Calculated properties

Ba4Li3AgSb4 (Imm2) was studied in GGA-PBEsol, where its volume equals 30.5 Å³ per atom.
tetragonal CaMgN2Rh2 (P4/mmm) was studied in HSE, where its density of states within about 0.2 eV of the Fermi energy equals 0.332 states/eV per atom, its C11 equals 150.7 GPa, its C12 equals 27.90 GPa, its C13 equals 73.99 GPa, its C33 equals 709.8 GPa and its C44 equals 38.13 GPa.